{"formula": "O6 Ra4 Zr1(11-20) surface", "sg": "R-3c", "xc": "DFT-r2SCAN", "surface formation energy [J/m2]": 0.58}
{"formula": "In1 O4 Ru1(010) surface", "sg": "P2_1/c", "xc": "DFT-r2SCAN", "surface formation energy [J/m2]": 1.32}
{"formula": "Zr2C", "sg": "P-3m1", "case": "(0001) surface", "xc": "DFT-r2SCAN", "surface formation energy [J/m2]": 1.58}
{"formula": "Ge1 Zr2(001) surface", "sg": "I4/mcm", "xc": "DFT (LDA)", "surface formation energy [J/m2]": 2.21}
{"formula": "CoNiSi2", "sg": "P21/m", "case": "(11-1) surface, no spin", "xc": "DFT-r2SCAN", "surface formation energy [J/m2]": 2.10}
{"formula": "Ta11 V4(100) surface", "sg": "P4_2/mnm", "xc": "DFT-r2SCAN", "surface formation energy [J/m2]": 2.87}
{"formula": "Tm5In3", "sg": "P63/mcm", "case": "(10-12) surface", "xc": "DFT-r2SCAN", "surface formation energy [J/m2]": 1.05}
{"formula": "Ba7Sr8LaO16", "sg": "R-3m", "case": "(10-17) surface", "xc": "DFT-r2SCAN", "surface formation energy [J/m2]": 0.60}